compound & space group & theory & remark & result \\
\hline
VRh & Pm-3m & HSE06 & doubtful: the cell is unstable against strain in DFT & B$_{0}$ 184 GPa \\
ZnAgCuGeS$_{4}$ & I$\bar{4}$ & HISS & - & min. optical phonon freq. at Γ (imag. as negative) 65.52 cm-1 \\
Sr$_{2}$CsSbO & P4/mmm & PBEsol & - & min. optical phonon freq. at Γ (imag. as negative) -90.11 cm-1 \\
Ta2Si3C4Ge & I-4m2 & MS2 & - & computed band gap 0.0 eV \\